According to r2SCAN ΔSCF on HSE06 geometries, an O atom (bonded to 2 Hf at 2.04 to 2.17 Å and 1 In at 2.32 Å; 0.3 Å into the amorphous In2O3 from the interface) in a stack of amorphous HfO2 on amorphous In2O3 (remark: atoms' shifts narrowly missed their lab check; one small model of the interface) has an O 1s core-level shift with respect to the mean binding energy in the a-In2O3 interior of -0.22 eV.